Simulation summary

## amorphous InGaZnO4, O atom (bonded to 1 In, 1 Ga and 1 Zn; 3.92 Å from the defect) at interstitial H (charge -1; as H on metal; nearest metals Ga at 1.6 Å, Zn at 1.8 Å, Ga at 2.9 Å, In at 3.0 Å and Ga at 3.2 Å)
HSE06 on r2SCAN geometries results
remark: such values missed their lab check; a learned potential made the glass; usually not the lowest form at this charge
nuclear quadrupole coupling constant C_Q of ¹⁷O: 5.92 MHz

## clean Si(100) (p(2×2), buckled dimers), one impact of a neutral 50 eV Ar atom, incident at 75° from the normal, on a line that passes 1.56 Å from Si at the top and 1.55 Å from Si 0.7 Å below the top, slab at 0 K, at the moment of the greatest force on the projectile
PBEsol on r2SCAN geometries results
remark: not checked against measurements; one trajectory, not a mean
system potential energy measured from that of the unperturbed target and the free projectile: 3.82 eV

## PF on the (0001) surface of ruthenium
rev-vdW-DF2 results
remark: this method missed its lab check
ΔE_form with HF, PH3 and H2 gases as the energy reference: -2.69 eV

## CH2CH(a) → C2H2(a) + H(a) on the Mo(321) facet
optB88-vdW//rev-vdW-DF2 results
remark: not checked against measurements
reaction energy with each species adsorbed separately: -0.97 eV

## aminated monoclinic HfO2(001), with 3.8 bridging NH2 and 3.8 bridging OH per nm², inhibitor layer of aniline (bound by aniline + NH2* → C6H6N* + NH3), 1.06 nm² cell
r2SCAN+rVV10 results
remark: this method missed its lab check on layers' densities and losses; the slab has a lower form
maximum coverage before sites run out or added molecules gain over 0.5 eV less than the first: 3.8 molecules per nm²

## bond-switching model of amorphous SiO2 at normal density, one Ar atom, most favorable site in one cell, center to nearest glass atom 3.2 Å before insertion, shortest contact after insertion 3.22 Å for Ar–O
rev-vdW-DF2 on r2SCAN+rVV10 geometries results
remark: not checked against measurements; the glass is a bond-switching model
E_sol (vs. free gas, < 0 if bound): -0.23 eV

## amorphous In-Zn oxide (In:Zn = 1:3), O atom (bonded to 1 In and 3 Zn at 1.91 to 2.24 Å), defect-free, quenched sample 3
r2SCAN with semicore states results
remark: such values missed their lab check; a learned potential made the glass
nuclear quadrupole coupling constant C_Q of ¹⁷O: 2.11 MHz

## bare RuAl(110), surface Ru atom (bonded to 6 Al and 4 Ru, and to Cl of the adsorbate; 0.1 Å above the adsorbate-free surface's top heavy atom; one of 4 alike) beside intact adsorbed Si2Cl6, coverage 1.00 per nm²
r2SCAN ΔSCF on r2SCAN+rVV10 geometries results
remark: its lab check passed, but had no case like this; at best metastable, as a reacted form is lower
Ru 3d5/2 core-level shift with respect to the substrate line: 0.02 eV
initial-state term of ΔE_B(Ru 3d5/2) relative to the substrate line: 0.12 eV
core-hole screening contribution to the Ru 3d5/2 BE shift relative to the substrate signal: -0.10 eV

## SiI2CH3 on the (111) surface of copper
r2SCAN+rVV10//rev-vdW-DF2 results
remark: the same calculation in rev-vdW-DF2 missed its lab check; some starts fell apart, so it may be short-lived
ΔE_f [CH4(g)/SiH4(g)/HI(g)/H2(g) reference]: -1.87 eV

## e + CFClBrI → Br + CFClI+ + 2e (dissociative ionization, gas phase)
CCSD(T)//ωB97X-D3(BJ) results
thermodynamic threshold energy at 0 K: 10.35 eV

## SiF4 on the Si-terminated IrSi(011) surface (axes b < a < c)
rev-vdW-DF2 results
remark: this method missed its lab check on binding energies
G_ads (harmonic), 10 Pa, 200 °C: 0.83 eV
G_ads (harmonic), 10 Pa, 300 °C: 1.04 eV
G_ads (harmonic), 10 Pa, 400 °C: 1.25 eV

## a-AlN, one Kr atom, one amorphous cell, at the diffusion path's bottleneck, nearest atom 0.85 Å from its center in the gas-free matrix, minimum penetrant–matrix distance Kr–N 2.60 Å
PBE0-D3(BJ) on r2SCAN+rVV10 geometries results
remark: not checked against measurements; a learned potential made the glass; bonds of the glass change; the gas only turns or shifts at the saddle; a lower path may be missing
permeation barrier (highest point on the lowest-barrier path through the glass, relative to the free gas): 8.49 eV
overall diffusion barrier along the optimal minimum-energy path (MEP) through the glass, referenced to the lowest-energy site: 4.19 eV

## bare Ge(111), with adatoms and rest atoms (2×2), etch step NF3(g) → F (on 1 Ge) + NF2 (near the surface, with no covalent bond to it) (NF3 breaking its N-F bond), 1.66 nm² slab cell
r2SCAN+rVV10 results
remark: not checked against measurements; the path was followed in a higher electronic state
E(TS) − E(adsorbed state): 0.37 eV
E_TS relative to the separated reactants: 0.14 eV
energy barrier for the back reaction: 2.18 eV
E_a,overall (largest rise from any state to a later one): 0.37 eV